DFT results

With SevenNet-0 (machine-learned potential), we obtain for ordered LiAlSe0.5Te1.5 (space group C2) (remark: without LO-TO splitting) a highest optical phonon frequency at Γ of 341 cm-1.
With PET-OMat-S (machine-learned potential), we obtain for Au3PS4 (space group I-42m) (remark: without LO-TO splitting) a highest optical phonon frequency at Γ of 394 cm-1.